Calculated properties

EuF3 (P-3m1, #164) / r²SCAN / electron mass m* in the basal (ab) plane: 10 m_e / c-axis electron effective mass: 5.7 m_e
LiTl2AsBr6 (R-3) / r2SCAN+rVV10 / electron mass m* in the basal (ab) plane: 0.87 m_e / c-axis electron effective mass: 0.48 m_e
K9BiP4S16 (P21212, #18) / r2SCAN+rVV10 / effective mass of electrons along the crystallographic a axis: 7.2 m_e / electron effective mass along b: 23 m_e
Tl2Sc2US6 (C2/m, #12) / r2SCAN+rVV10 / electron effective mass along b: 2.8 m_e / electron mass 2° off the a-axis: 3.7 m_e / electron effective mass along a direction 2° from the reciprocal axis c*: 39 m_e
C8H10N4 (P21/c, #14) / r2SCAN+rVV10 / conduction-band effective mass along the [101] axis: 1.3 m_e / electron mass 20° off the a-axis: 4.0 m_e / electron effective mass along b: 11 m_e
Tl2MnBr3F (Immm, #71) / r2SCAN+U+rVV10 / effective mass of electrons along the crystallographic a axis: 0.23 m_e / electron effective mass along b: 0.30 m_e
SrCa5Te6 (C2/m, #12) / r2SCAN+rVV10 / electron effective mass at 5° from [101]: 0.36 m_e / effective mass of electrons in the plane perpendicular to that direction: 0.37 m_e
Yb2Ti(BO3)2 (C2/m) / r2SCAN+U / electron effective mass along a direction 22° from the reciprocal axis c*: 0.80 m_e / electron effective mass at 2° from [10−1]: 1.1 m_e / electron effective mass along b: 2.2 m_e
CsAl3P6O20 (Aea2, #41) / r²SCAN / electron effective mass along b: 0.52 m_e / c-axis electron effective mass: 0.53 m_e / effective mass of electrons along the crystallographic a axis: 0.53 m_e
AgCrZrS4 (Imma) / r²SCAN / electron effective mass along b: 0.38 m_e / effective mass of electrons along the crystallographic a axis: 0.52 m_e / c-axis electron effective mass: 1.3 m_e
KBa2LaF8 (I-4m2, #119) / r²SCAN / electron mass m* in the basal (ab) plane: 18 m_e / c-axis electron effective mass: 43 m_e
AgAs2Br (P3m1, #156) / r2SCAN+rVV10 / electron mass m* in the basal (ab) plane: 0.25 m_e / c-axis electron effective mass: 0.28 m_e